Computed values

Q: What does PBE give for trigonal ordered Hg0.5Zn0.5S0.875Se0.125 (P3m1)?
A: The frequency of the lowest Γ-point optical mode (negative values denote imaginary frequencies) is 17.78 cm⁻¹.

Task: estimate the PBEsol result for hexagonal AgSn (P-6m2) (at the lattice parameters of AgAl).
Answer: frequency of the lowest Γ-point optical mode (negative values denote imaginary frequencies) 102.0 cm⁻¹

Task: estimate the PET-OMAD-S (machine-learned potential) result for trigonal Y3InGa2N6 (P3m1).
Answer: frequency of the lowest Γ-point optical mode (negative values denote imaginary frequencies) 46.48 cm⁻¹

Q: What does r2SCAN give for wurtzite InSb (P63mc)?
A: The frequency of the lowest Γ-point optical mode (negative values denote imaginary frequencies) is 32.42 cm⁻¹.

Task: estimate the CHGNet 0.3.0+D3(BJ) (machine-learned potential) result for a two-dimensional (2D) nanosheet of GaTe.
Answer: frequency of the lowest Γ-point optical mode (negative values denote imaginary frequencies) -32.70 cm⁻¹

Task: estimate the PBEsol result for MgCd2ZnO4 (Pm).
Answer: frequency of the lowest Γ-point optical mode (negative values denote imaginary frequencies) 66.73 cm⁻¹

Task: estimate the LDA result for half-Heusler TiNiSn ((001) plane strained biaxially by +2.25%).
Answer: frequency of the lowest Γ-point optical mode (negative values denote imaginary frequencies) 212.0 cm⁻¹

Task: estimate the PBE+D3(BJ) result for monoclinic ordered InTe0.5Se0.25S0.25 (Pm).
Answer: frequency of the lowest Γ-point optical mode (negative values denote imaginary frequencies) 33.55 cm⁻¹

Task: estimate the rev-vdW-DF2 result for hexagonal BN (P-6m2) (uniaxial [11-20] strain of -1.5%).
Answer: frequency of the lowest Γ-point optical mode (negative values denote imaginary frequencies) 44.46 cm⁻¹

Task: estimate the PBE result for tetragonal RhPtAl2 (P4/mmm).
Answer: frequency of the lowest Γ-point optical mode (negative values denote imaginary frequencies) 96.78 cm⁻¹

Task: estimate the MACE-MPA-0 (machine-learned potential) result for tetragonal Sr2ScSbO6 (I4/m).
Answer: frequency of the lowest Γ-point optical mode (negative values denote imaginary frequencies) -59.87 cm⁻¹

Task: estimate the LDA result for ScGaN2 (P4/mmm) (on the lattice of ScInN2).
Answer: frequency of the lowest Γ-point optical mode (negative values denote imaginary frequencies) -173.6 cm⁻¹

Q: What does MACE-MPA-0 (machine-learned potential) give for monoclinic Cu2CdHfO4 (C2/m)?
A: The frequency of the lowest Γ-point optical mode (negative values denote imaginary frequencies) is 49.56 cm⁻¹.

Q: What does MACE-MPA-0 (machine-learned potential) give for paraelectric LiTaO3?
A: The frequency of the lowest Γ-point optical mode (negative values denote imaginary frequencies) is -171.3 cm⁻¹.

Task: estimate the PBEsol result for cubic Al3Te4 (Fd-3m).
Answer: frequency of the lowest Γ-point optical mode (negative values denote imaginary frequencies) 51.11 cm⁻¹

Q: What does PBE give for ZnCu2 (I4/mmm) (+2% biaxial strain in the (001) plane)?
A: The frequency of the lowest Γ-point optical mode (negative values denote imaginary frequencies) is 176.3 cm⁻¹.